Computed values

## trigonal SnVMoSe6 (P3m1, No. 156)
r2SCAN+rVV10 results
remark: doubtful: it includes the strain energy of another functional's geometry
formation energy from the elements: -0.51 eV per atom

## orthorhombic Mo2CoNi (Pmmm, No. 47)
DFT-PBE results
remark: doubtful
Fermi velocity averaged over the Fermi surface: 3.197 10⁵ m/s